Calculated properties

When MnAg3 (P4/mmm) is calculated with r2SCAN, the net magnetic moment μ is 0.00 μ_B/atom.
We ran HSE06 on Zr2NiS4 (Cm) (-4.5% uniaxial strain along [010], other dimensions held) and found that its calculated energy gap is 0.45 eV.
We ran r2SCAN on RhSnS (P21/c) and found that its volume per atom is 18.8 Å³/atom.
When NbCo2Al3 (P4/mmm) is calculated with r2SCAN, the B0 is 179 GPa.
We ran PET-OMat-S (machine-learned potential) on YPt2Ge2 (P4/nmm) and found that its stiffness matrix element C44 is 42.37 GPa, its Poisson's ratio (Voigt–Reuss–Hill average) is 0.421, its longitudinal acoustic velocity (polycrystalline average) is 3.730 km/s, its transverse sound velocity vt of the polycrystalline aggregate is 1.378 km/s and its θD^el is 175.3 K.
When TiTaCo3Cu (R3m) is calculated with HSE06 (remark: doubtful: it includes the strain energy of another functional's geometry), the formation energy from the elements is 0.29 eV atom⁻¹.
When La5As3 (P63/mcm) is calculated with WC, the DOS within ~0.4 eV of EF is 0.987 states/eV per atom.
We ran r2SCAN on Ba2ScBiN6 (P4/mmm) (+1.6% uniaxial strain along [110]) and found that its volume per atom is 16.2 Å³/atom.
When orthorhombic BiNiO3 (Pnma) is calculated with PBEsol, the formation energy from the elements is -1.07 eV atom⁻¹.
When SnZn3 (Pm-3m) (in the unit cell of SnNi3) is calculated with OFR2, the DOS within ~0.2 eV of EF is 0.224 states/eV per atom and the ⟨vF⟩ is 17.36 10⁵ m/s.
When C6N6O3 (P21) (at 4 GPa) is calculated with r2SCAN+D3(BJ), the maximum first-shell N–neighbour separation r_max is 1.379 angstrom and the ΔV/V0 is -16.47 %.
We ran PBEsol on MnCo2Al (Fm-3m) (+1.6% (110) biaxial strain) and found that its volume per atom is 11.4 Å³/atom.